Computed values

DD-r2SCAN predicts that a W-on-Si substitution in 4H-carborundum (P6$_{3}$mc) (at a cubic (k) Si lattice site, total spin moment 1 μB in the +1 charge state and 2 μB in the 0 charge state) (remark: such values missed their lab check) has a relaxation energy in charge state +1, from the equilibrium geometry of charge state 0 of 0.34 eV, an electron–phonon coupling strength (Huang–Rhys factor) in charge state +1, from the geometry of charge state 0 of 4.6, an effective phonon energy ħΩ in charge state +1, along the +1/0 configuration coordinate of 65 meV, a relaxation energy in charge state 0, from the equilibrium geometry of charge state +1 of 0.33 eV, an electron–phonon coupling strength (Huang–Rhys factor) in charge state 0, from the geometry of charge state +1 of 4.5 and an effective phonon energy ħΩ in charge state 0, along the +1/0 configuration coordinate of 64 meV.

HISS gives a Sr-on-Hf substitution in monoclinic hafnium dioxide (P2$_{1}$/c) (μ$_{tot}$(q = +1) = 1 μB, μ$_{tot}$(q = 0) = 0 μB, q = 0 in a metastable atomic configuration) (remark: such values missed their lab check) a relaxation energy in charge state +1, from the equilibrium geometry of charge state 0 of 1.38 eV, an electron–phonon coupling strength (Huang–Rhys factor) in charge state +1, from the geometry of charge state 0 of 39, an effective phonon energy ħΩ in charge state +1, along the +1/0 configuration coordinate of 31 meV, a relaxation energy in charge state 0, from the equilibrium geometry of charge state +1 of 1.52 eV, an electron–phonon coupling strength (Huang–Rhys factor) in charge state 0, from the geometry of charge state +1 of 40 and an effective phonon energy ħΩ in charge state 0, along the +1/0 configuration coordinate of 34 meV.

DFT-r2SCAN predicts that a Sb-on-N substitution in beta-trisilicon tetranitride (3-fold Si-coordinated N site, mean distance 1.74 Å, total magnetic moment 1 μB for q = +1 and 0 μB for q = 0) (remark: it has rearranged away from the named sites; one charge is never the lowest (negative U); such values missed their lab check) has a relaxation energy in charge state +1, from the equilibrium geometry of charge state 0 of 1.03 eV, an electron–phonon coupling strength (Huang–Rhys factor) in charge state +1, from the geometry of charge state 0 of 21, an effective phonon energy ħΩ in charge state +1, along the +1/0 configuration coordinate of 43 meV, a relaxation energy in charge state 0, from the equilibrium geometry of charge state +1 of 1.23 eV, an electron–phonon coupling strength (Huang–Rhys factor) in charge state 0, from the geometry of charge state +1 of 25 and an effective phonon energy ħΩ in charge state 0, along the +1/0 configuration coordinate of 44 meV.

DD-r2SCAN gives a Ge-on-N substitution in gallium mononitride (GaN) (spin-polarized, total moment 2 μB at charge state +1 and 1 μB at charge state 0) (remark: such values missed their lab check) a relaxation energy in charge state +1, from the equilibrium geometry of charge state 0 of 0.53 eV, an electron–phonon coupling strength (Huang–Rhys factor) in charge state +1, from the geometry of charge state 0 of 13, an effective phonon energy ħΩ in charge state +1, along the +1/0 configuration coordinate of 35 meV, a relaxation energy in charge state 0, from the equilibrium geometry of charge state +1 of 0.57 eV, an electron–phonon coupling strength (Huang–Rhys factor) in charge state 0, from the geometry of charge state +1 of 13 and an effective phonon energy ħΩ in charge state 0, along the +1/0 configuration coordinate of 38 meV.